Within DFT-HSE06, a lithium atom occupying a zinc lattice site in Zn₃BeTe₄ [No. 215] is found to have a transition level above valence band (0/-1) of 0.10 eV and a transition level below conduction band (0/-1) of 2.68 eV.

Within DFT-r2SCAN, an ordered Ca₂Ge₀.₅Si₀.₅(011̄5) slab [No. 166] (top layer Ca, then Si, from the bulk band edges) is found to have an electron affinity of 2.72 eV.

Within r2SCAN+rVV10 with HSE06 band edges, an aluminum atom occupying a zirconium lattice site in zirconium(IV) sulfide (ZrS₂) [No. 186] (remark: further charges may be stable) is found to have a transition level above valence band (+1/-1) of 0.29 eV and a transition level below conduction band (+1/-1) of 1.49 eV.

a Zn₃Te₂Se(101) slab [No. 9] (top layer Zn, then ZnTe₂Se, from the bulk band edges) was studied in r2SCAN+rVV10, where its ionization energy equals 5.50 eV.

Within DFT-r2SCAN, the neutral lutetium vacancy in scheelite-type lutetium orthovanadate [No. 88] (lutetium chemical potential at its upper limit) is found to have a unrelaxed formation energy of 16.48 eV and a change of net moment of 1 μB.

A (211) slab of dicobalt boride (Co₂B) [No. 140] (top layer B, then Co) was studied in DFT-r2SCAN, where its tensile surface stress averaged over directions equals 2.7 N/m.

a LiSiB₆(010) slab [No. 64] (top layer Li, then Si) was studied in DFT-r2SCAN, where its tensile surface stress averaged over directions equals 0.1 N/m.

A configurationally random alloy of LaPd₂Ga₁.₅Sb₀.₅ [No. 129] was studied in DFT-r2SCAN, where its mean nearest neighbour distances (Pd–Ga) equals 2.54 Å and its mean nearest neighbour distances (Pd–Sb) equals 2.69 Å.